* TaPd₂Cu [P4/mmm]: PET-OMat-S (machine-learned potential) G_VRH 68.27 GPa, E_VRH 181.0 GPa, second-order elastic constant C11 277.6 GPa, second-order elastic constant C12 104.7 GPa, second-order elastic constant C13 144.3 GPa, second-order elastic constant C33 215.2 GPa
* Zn4Cu3 [I4/mmm], -3% uniaxial strain along [110]: r2SCAN meta-GGA theoretical bandgap 0.0 eV
* Ti₆W₅Ru [Immm]: PET-OMat-S (machine-learned potential) enthalpy of formation 0.0 eV per atom
* LaIr₂Ga₂ [I4/mmm]: optB86b-vdW mean density of states in a window of roughly ±0.2 eV centred on EF 0.460 states/eV per atom
* CuRuTi₂ [P4/mmm]: PET-OMat-S (machine-learned potential) lowest zone-centre optic mode frequency (negative when imaginary) 56.63 1/cm
* CoCr₂Se₄ [C2/m]: HSE06 hybrid DFT theoretical bandgap 0.0 eV
* Sc6CSb [R-3]: MACE-MPA-0 (machine-learned potential) (remark: doubtful) lowest zone-centre optic mode frequency (negative when imaginary) 14.78 1/cm
* La3BiSe2 [P-3m1], +1% biaxial strain in the (0001) plane: BEEF-vdW mean atomic volume 32 Å³ per atom
* Ga₄Al₂AsSb₅ [C2], +1% biaxial strain in the (001) plane: DFT (PBEsol) me* 0.03 mₑ
* Ca2Co2N3 [C2/m], at 20 GPa: DFT (PBEsol) magnetization M 0.0 Bohr magnetons per atom
* C₂₂F₁₄ [P2₁/c], -2% biaxial strain in the (010) plane: r2SCAN+D3(BJ) directionally averaged hole effective mass (harmonic mean) 2.363 mₑ
* GaAl₃N₃Sb [Cm]: HISS mean atomic volume 16 Å³ per atom